Calculated properties

[r2SCAN+rVV10] hydroxylated α-cristobalite SiO2(101) (single silanols, 4.9 OH/nm²), surface O atom (bonded to H and Si, and to Ga of the adsorbate; donating an H bond to O; 0.1 Å below the adsorbate-free surface's top heavy atom) beside the adsorbed product of the step O-GaMe2* + NH3 → O-GaMe(NH2)* + CH4 (earlier: GaMe3 binds at O-H and loses Me as CH4), adsorption density 0.61 nm⁻² (remark: the product may have lower forms): bond length d(O-H) = 0.98 Å, bond length d(O-Si) = 1.67 Å, r(O_surf–Ga_ads) = 2.14 Å, H-to-acceptor separation in the H bond donated to oxygen = 2.10 Å
[HSE06] bixbyite In2O3, (Zn_{In} + V_{O}) complex, most stable configuration of each charge state (remark: not checked against measurements): defect relaxation volume in charge state +1 at EF = E_VBM = -1.6 Å³, relaxation volume in charge state +1 with the Fermi level at the conduction band minimum = 4.4 Å³, minimum dE_f/dε over defect orientations for biaxial tensile strain in the (001) plane, q = +1, EF at the VBM = 11 meV/%, maximum dE_f/dε over defect orientations for biaxial tensile strain in the (001) plane, q = +1, EF at the VBM = 23 meV/%, strain derivative of the defect formation energy for uniaxial stress along [110] (tensile strain positive), charge state +1, EF at the VBM, minimum over defect orientations = -27 meV/%, maximum strain derivative of the defect formation energy over orientations, uniaxial tension along [110], charge state +1, Fermi level at the VBM = 38 meV/%